Simulation summary

compound & symmetry & case & method & remark & volume per atom [Å3/atom] \\
\hline
Cs2AuBiBr6 & P4/mmm & at 2 GPa & SevenNet-l3i5 (machine-learned potential) & - & 35.2 \\
lead tin titanium oxide (Pb$_2$SnTiO$_6$) & Amm2 & (001) plane strained biaxially by +1% & PET-OMAD-S (machine-learned potential) & - & 13.2 \\
Li-Pt-In compound Li$_2$PtIn & F-43m & - & MACE-MPA-0 (machine-learned potential) & - & 16.5 \\
AlGaCO & R3m & - & RPBE & - & 13.1 \\
lanthanum titanium ruthenium oxide (La$_2$TiRuO$_6$) & P4/mmm & - & DFT-PBE & - & 12.5 \\
yttrium aluminum selenide (YAlSe$_3$) & R32 & (0001) plane strained biaxially by -3% & DFT-PBEsol & - & 23.5 \\
indium gallium phosphide (InGa$_2$P$_3$) & Imm2 & - & DFT (r2SCAN) & - & 21.9 \\
CdCuGe$_2$O$_6$ & R3 & - & DFT-PBE & - & 11.0 \\
titanium carbide (Ti$_8$C$_5$) & R-3m & - & GFN1-xTB (tight binding) & - & 11.8 \\
Sr2AlTaO6 & P4/mmm & - & DFT-PBEsol & - & 12.0 \\
Ru-Co-Ni compound RuCoNi & P3m1 & (0001) plane strained biaxially by +1% & DFT-PBEsol & - & 11.7 \\
Cr-Fe-Hg-Zn compound CrFeHgZn & P4mm & under 8 GPa & RPBE & not the ground state & 15.0 \\
hexagonal Rb$_3$Sb & - & (0001) plane strained biaxially by -2.4% & CHGNet 0.3.0 (machine-learned potential) & - & 48.6 \\
molybdenum cobalt nickel phosphide (Mo$_2$CoNiP$_2$) & P-62m & under 4.5 GPa & SevenNet-l3i5 (machine-learned potential) & - & 12.1 \\
Ta-Ir-Co-Al compound Ta$_3$Ir$_2$Co$_6$Al & Cm & under 3 GPa & vdW-DF-C09 & - & 12.9 \\
La2NiSiS6 & P4/mmm & at 5 GPa & DFT (r2SCAN) & - & 18.4 \\